r2SCAN+rVV10 gives cubic Si(100) on top of hexagonal WS2(0001) a work of separation of 0.45 J m-2, a d_min (film–substrate) of 2.48 Å and a potential step due to the interface dipole of 0.18 eV.
r2SCAN+rVV10 predicts that orthorhombic Mg2SiO4(010) on top of cubic YN(100) has a work of separation of 1.31 J m-2, a d_min (film–substrate) of 2.00 Å and a potential step due to the interface dipole of 0.34 eV.